Calculated properties

## Ga3AlP2As2 (R3m), neutral Ga-on-Al antisite, supercell size: 32 atoms, reference: pure elements
MACE-MPA-0 (machine-learned potential) results
E_f: 0.24 eV

## K2AlInTe4 (I-42m)
GW (G₀W₀@PBE) results
calculated energy band gap: 2.21 eV

## TiNiCu (I4mm), (110) surface, 11.1 Å film
DFT-PBEsol results
remark: doubtful: it includes the strain energy of another functional's geometry
surface energy σ: 1.98 J/m2

## Cs2Pb2Cl3I2Br (Pmmm)
DFT-HSE06 results
calculated energy band gap: 1.93 eV